substitutional Ru_Al at the coincidence boundary between NiAl (110) and bcc Ta (110), substituting on the most open Al site, one solute atom per 0.70 nm², matched at 2:3 surface cells, rotated by 0°, Ta strained by 0.1% and 0.1% / r²SCAN (remark: not checked against measurements; an idealized interface, with no sites tried inside the Ta) / segregation energy from a substitutional site in bulk NiAl (negative if bound) -1.13 eV
Mo substituting for Ni at the Σ9 (221)[1-10] symmetric tilt grain boundary in CsCl-type NiAl, one solute atom per 0.74 nm² / r²SCAN (remark: not checked against measurements) / segregation energy from a substitutional site in bulk NiAl (negative if bound) (most stable site) -0.51 eV
W substituting for Ni at the coincidence interface of NiAl(110) with O-terminated α-quartz SiO2(0001), substituting on the most open Ni site, one solute atom per 1.74 nm², matched at 15:8 surface cells, rotated by 30°, SiO2 strained by 2.9% and 0.8% / r²SCAN (remark: not checked against measurements; an idealized interface, with no sites tried inside the SiO2; the partner has distorted) / segregation energy from a substitutional site in bulk NiAl (negative if bound) 0.12 eV